Calculated properties

a bilayer of GaSe-type In2SSe (S-In-In-Se from the bottom) in AbbA AccA stacking (stacking listed bottom to top, anions in uppercase) was studied in rev-vdW-DF2 (remark: not checked against measurements; sensitive to the choice of valence shells), where its energy vs. the AbbA BaaB stacking equals 82.02 meV per unit cell and its interlayer spacing d (between the facing atomic planes) equals 3.717 angstrom.